DFT results

According to HSE, As on F's site in α-AlF3 (R-3c) has a r_min(As–F), charge state q = +1 of 2.32 Å, a distance of the As atom from the lattice site, charge +1 of 1.22 Å, a r_min(As–Al), charge state q = 0 of 2.37 Å, a distance of the As atom from the lattice site, charge 0 of 1.03 Å, a r_min(As–Al), charge state q = -1 of 2.29 Å and a distance of the As atom from the lattice site, charge -1 of 0.96 Å.